Simulation summary

Formula	Space group	Method	Magnetization M [Bohr magnetons per atom]
Sn<sub>6</sub>Cu<sub>2</sub>Ni<sub>4</sub>Zr<sub>5</sub>Na<sub>2</sub>K	P3m1	r²SCAN	0.00